DFT results

Crystal & Symmetry & Case & Functional & Theoretical bandgap [eV] \\
\hline
C$_{32}$H$_{22}$CuN$_8$O$_4$S$_4$ & P1 & - & B1WC & 1.5 \\
Li2CdSi & F-43m & - & GGA-PBEsol & 0.0 \\
C$_{22}$H$_{18}$N$_4$O$_6$S$_2$ & P2$_1$/c & under uniaxial strain of +1.5% in the [100] direction, other dimensions fixed & HSE06+D3 & 2.1 \\
zirconium tin selenide Zr$_2$Sn$_3$Se$_{10}$ & C2/m & +0.8% strain applied along the [010] axis & rSCAN & 0.6 \\